We ran PBEsol on r²SCAN+rVV10 geometries on BaTiO<sub>3</sub> in the perovskite structure with 1 La and 1 Al substituting for Ba and Ti, respectively, per 8 f.u. (one quasi-random cell, stress-free, space group R3m, pseudocubic axes a ≤ b ≤ c) (remark: this method missed its lab check) and found that its high-frequency dielectric constant along a is 6.02, its bb component of the electronic dielectric tensor is 6.02 and its high-frequency dielectric constant along c is 6.02.
We ran DD-RSH-CAM on interstitial Li in zinc-blende InSb [F-43m] (remark: a lower state may be missing; this method missed its lab check) and found that its maximum stable charge state, q<sub>max</sub> is 1 e and its lowest stable defect charge state is 0.00 e.
When substitutional vanadium on the boron site in BN (boron nitride) [F-43m, cubic] is calculated with r²SCAN with HSE06 band edges (remark: this method missed its lab check on levels), the 0–0 transition energy for electron capture starting from charge state +1 is 3.54 eV, the Franck–Condon shift for electron capture at charge +1 is 0.51 eV, the mean phonon energy of the q → q − 1 electron-capture transition with q = +1 is 129 meV, the lower limit of the Huang-Rhys parameter for electron capture at q = +1 is 3.9, the configuration-coordinate crossing-point barrier for electron capture by the +1 charge state is 4.55 eV and the emission bandwidth at 300 K for electron capture by a center of charge +1 is 0.61 eV.
We ran HSE06 ΔSCF on r²SCAN+rVV10 geometries on an O atom (bonded to C, and to Ge of the surface; accepting an H bond from O) of intact adsorbed hexafluoroacetylacetone (enol) on bare Ge(100), with buckled dimers (p(2×2)) (coverage 0.78 per nm²) (remark: its lab check passed, but had no case like this) and found that its O 1s binding energy (referenced to the vacuum level of the adsorbate-free surface, calibrated to one measured line) is 536.47 eV.
We ran DD-RSH-CAM on substitutional gadolinium on the strontium site in Aurivillius-phase strontium bismuth tantalate [Cmc2<sub>1</sub>, orthorhombic] (remark: a further charge may be stable; this method missed its lab check) and found that its maximum stable charge state, q<sub>max</sub> is 1 e and its lowest stable defect charge state is 0.00 e.
When decomposition of adsorbed C<sub>2</sub>H<sub>5</sub> to adsorbed CH<sub>3</sub> and adsorbed CH<sub>2</sub> on Al/Ru-terminated RuAl(110) is calculated with optB88-vdW//rev-vdW-DF2 (remark: the same calculation in rev-vdW-DF2 missed its lab check), the forward activation barrier from the adsorbed reactant is 1.07 eV.
When Rh(hfac)(CO)<sub>2</sub> + CH<sub>3</sub>CH<sub>2</sub>I → Rh(C<sub>2</sub>H<sub>5</sub>)(hfac)I(CO)<sub>2</sub> (gas phase, oxidative addition) (hfac: hexafluoroacetylacetonate) is calculated with PBE0-D3(BJ)//ωB97X-D3(BJ) (remark: the same calculation in ωB97M-V missed its lab check on transition metals' reaction enthalpies), the ΔH<sub>r</sub>(T = 298 K) is -7.1 kJ/mol.
When the reaction Ru(tmm)(CO)3* → Ru(CO)3* + tmm* on Ru(10-15) precovered with 8.9 NH per nm² (1.69 nm² cell, tmm: trimethylenemethane) is calculated with r²SCAN+rVV10//rev-vdW-DF2 (remark: the same calculation in rev-vdW-DF2 missed its lab check on clean surfaces' barriers; no saddle, as the path falls straight to the products; the top lies below the separated reactants or products), the E<sub>a</sub> along the proposed path (from the adsorbed reactant) is -0.08 eV and the apparent barrier along the proposed path, referenced to the gas-phase reactant is -2.39 eV.